First-principles data

compound & space group & case & measured & method & remark & result \\
\hline
Ba2BiRuO6 & P63/mmc & - & - & r2SCAN & - & largest atomic moment 1.40 μB; magnetisation 0.00 T; lead of parallel spins over the best other order -60 meV per magnetic atom \\
RbPbBiF6 & Cm & - & - & r²SCAN+U & - & shear modulus 17 GPa; Young's modulus 45 GPa \\
Sc3C2 & C2/m & - & - & r2SCAN & the magnetic order is undecided & net magnetic moment 0.20 μB/atom \\
Rb4P3 & Cmcm & - & - & r²SCAN+rVV10 & - & density 3.15 g/cm³; energy above competing phases 2 meV/atom; cohesive energy 2.50 eV/atom \\
V4N5 & I4/m & (3 1 0) slab & - & r2SCAN & - & work function 4.26 eV \\
Ta17Zn5 & P2/m & - & - & r2SCAN & - & density 14.88 g/cm³; energy above competing phases 89 meV/atom; cohesive energy 6.47 eV/atom; states at Fermi level 0.91 per eV per atom \\
BaSrTi2O6 & R3m & - & Ba0.5Sr0.5TiO3 (alloy, Pm-3m): optical gap 3.2 eV (film, spin-coated at 8000 rpm on Si(100), annealed 850 C, reflectance Tauc plot) & r2SCAN & - & calculated band gap 2.64 eV \\
Fe7Cu2 & Fmmm & - & - & r2SCAN & - & volume 11.7 Å³/atom \\